compound, space group, case, theory, remark, result
Al2Rh3Mo, P4/mmm, -0.75% uniaxial strain along [001], HSE06, "doubtful: the average over energy may be far from the value at the Fermi level itself, and can even change the other way", electronic DOS in a window of about ±0.2 eV centered on the Fermi energy 0.186 states/eV per atom
CdSc2Zr, P4/mmm, +1.5% biaxial strain in the (001) plane, HSE06, -, electronic DOS in a window of about ±0.2 eV centered on the Fermi energy 0.559 states/eV per atom; average band velocity magnitude at EF 3.578 10⁵ m/s
Mg4IrPtIn2, P-6m2, -, vdW-DF3-opt1, -, electronic DOS in a window of about ±0.2 eV centered on the Fermi energy 0.512 states/eV per atom
Al6YLu, P4/mmm, -, LDA (VWN), -, electronic DOS in a window of about ±0.2 eV centered on the Fermi energy 0.343 states/eV per atom